Calculated properties

Compound; System; Method; Remark; Initial-state contribution to the Zn 1s binding energy shift from the average over Zn atoms in the defect-free film [eV]; Change in the atom's initial-state Zn 1s binding energy on introducing the defect [eV]
InGaZnO4 quenched into the amorphous state at 3 K ps⁻¹; "Zn atom (with a share of the trapped electrons; neighbours O at 1.98, 1.99 and 2.05 Å; nearest metal Ga at 2.51 Å; 1.45 Å from the defect) at an O vacancy (charge 0; the missing O was bonded to 2 Ga and 1 Zn; nearest metals Ga at 1.4 Å, Zn at 1.4 Å, Ga at 2.1 Å, Zn at 3.5 Å and Zn at 3.6 Å)"; r2SCAN; "not checked against measurements; a learned potential made the glass; with the core hole its sign may differ"; 0.17; 0.59